DFT results

[r²SCAN+rVV10] otherwise hydrogen-terminated Ge(110) surface, band of the antisymmetric C-H stretch of CH3 bonded to Si (2 modes per cell) at the reacting site after the step SiH3CH3(g) → SiH2CH3* + H* (at two bonded surface atoms (bare Ge and bare Ge)), computational cell 1.4 nm² in area (remark: the product may have lower forms): mean length of the stretching bonds = 1.093 Å, Cartesian force constant between the bond's two atoms (along the bond) = 30.3 eV/Å²
[PBEsol] Si(100)-(2×1) surface made up of H–Si–Si–NH₂ dimers with all NH₂ groups on one side of the row, band of the antisymmetric Si-N stretch of NH bonded to two Si (one mode per cell) at the reacting site after the step N-H* + SiMe3(NMe2) → N-SiMe3* + HNMe2, computational cell 1.2 nm² in area (remark: the product may have lower forms): mean length of the stretching bonds = 1.738 Å
[rev-vdW-DF2] amorphous SiO2 with 4.1 OH per nm², band of the Si-O stretch of OH bonded to Si (mixed with the bend of OH bonded to Si; motion of the slab's own bonds; one mode per cell) at the reacting site after the step O-H* + SiH2I2 → O-SiH2I* + HI, 1.5 nm² cell (remark: one small patch, and a learned potential made the glass; the product may have lower forms): mean length of the stretching bonds = 1.643 Å
[rev-vdW-DF2] 4H-SiC(000-1) slab with one H adsorbed on every first-layer C atom, band of the C-H stretch of CH bonded to three Si (12 modes per cell), computational cell 1.0 nm² in area: mean length of the stretching bonds = 1.112 Å